We ran DFT (r2SCAN) on TiTa$_2$Mo [P4$_2$/mmc] and found that its near-Fermi-level density of states (DOS, window half-width ≈ 0.4 eV) is 1.274 states/eV per atom and its relative energy E$_{rel}$ (reference: Fm-3m ordering) is -6.770 meV atom⁻¹. When BaAg$_2$SiO$_3$Se [Cmm2] ((100) biaxial strain, ε = -1%) is calculated with revPBE0, the theoretical band gap is 2.23 eV. When NbAlMo$_6$ [P4/mmm] is calculated with WC, the theoretical band gap is 0.00 eV. When Ga$_3$Al$_3$N$_5$P [Pmm2] (-1% uniaxial deformation along [010]) is calculated with r2SCAN-L (remark: doubtful: the average over energy may be far from the value at the Fermi level itself, and can even change the other way), the near-Fermi-level density of states (DOS, window half-width ≈ 0.4 eV) is 0.034 states/eV per atom. When YInCl$_6$ [C2] is calculated with rev-vdW-DF2, the V/N is 28.0 Å³/atom. When MnZn$_4$Sn [R3m] is calculated with BEEF-vdW, the near-Fermi-level density of states (DOS, window half-width ≈ 0.4 eV) is 0.559 states/eV per atom and the largest on-site spin moment is 3.578 μB. When LaYNi4Ga2 [P-6m2] is calculated with hybrid DFT (HSE06) (remark: without LO-TO splitting), the highest-frequency Γ mode without LO–TO splitting is 236 cm⁻¹. We ran DFT-PBEsol on InAl5PSb5 [P3m1] (on the lattice of InGa5PSb5) and found that its B$_0$ is 59 GPa. We ran TASK on Cu2MnCl4 [I-4] and found that its average electron effective mass is 0.43 mₑ. When Ta$_2$Co$_2$AlAs [Pmm2] is calculated with DFT (r2SCAN), the V/N is 15.3 Å³/atom. When Zr4NbN4 [I4/m] (on the lattice of Ti4NbN4) is calculated with DFT-PBEsol, the B$_0$ is 511 GPa. We ran PET-MAD-S 1.6 (machine-learned potential) on La$_2$BiTe [Cmme] and found that its enthalpy of formation is -1.62 eV per atom.